rev-vdW-DF2 predicts that HNEtMe adsorbed on bare Co(0001) (coverage 1.19 per nm², intact) has a shortest bond from adsorbate N to surface Co of 2.14 Å.